Calculated properties

Formula & Space group & Functional & Electronic density of states near the Fermi level (within about 0.2 eV) [states/eV per atom] \\
\hline
cubic MgHfCu$_4$ & F-43m & SCAN & 0.312 \\